Computed values

compound & space group & system & theory & result \\
\hline
Ti2SSe3 & - & 2D form & DFT-LDA & a-axis lattice constant 6.809 Å; avg. NN distance r_NN 2.456 Å; thickness between the outermost atoms 3.122 Å; average nearest-neighbor distance around Se (CN = 3) 2.510 Å \\
TaNbC & P3m1 & vanadium replacing niobium, on 1 of 9 sublattice sites & r2SCAN meta-GGA & a-axis lattice constant 3.112 Å; c lattice constant 4.944 Å; avg. dopant–NN distance (3 neighbors) 2.103 Å; change in average atomic volume -1.143 % \\
NbPbS2 & P63/mmc & Se substituting for S, 6.25% Se & r2SCAN meta-GGA & a-axis lattice constant 3.390 Å; c lattice constant 17.90 Å; avg. dopant–NN distance (3 neighbors) 2.594 Å; change in average atomic volume 1.073 % \\
HfSiO4 & F-43m & - & DFT (PBEsol) & a-axis lattice constant 8.206 Å \\
Ta5NbN6 & Pm & Sb substituting for Ta (site 1 of 5), 1 in 10 & r2SCAN meta-GGA & a-axis lattice constant 5.265 Å; lattice constant b 2.890 Å; c lattice constant 9.140 Å; avg. dopant–NN distance (3 neighbors) 2.236 Å; change in average atomic volume 1.796 % \\
Ta4NbVC4 & C2/m & - & r2SCAN meta-GGA & a-axis lattice constant 14.83 Å; lattice constant b 3.121 Å; c lattice constant 5.399 Å; lattice parameter β (conventional cell) 97.04 ° \\
MoPt2Si3 & Pmc2_1 & Au_Pt defect (5-fold site), on 1 of 8 sublattice sites & DFT (PBE) & a-axis lattice constant 3.510 Å; lattice constant b 9.270 Å; c lattice constant 5.551 Å; avg. dopant–NN distance (5 neighbors) 2.544 Å; change in average atomic volume 0.648 % \\
Au3CuSn4 & P2/m & - & DFT (PBEsol) & a-axis lattice constant 5.412 Å; lattice constant b 4.311 Å; c lattice constant 7.375 Å; lattice parameter β (conventional cell) 90.47 ° \\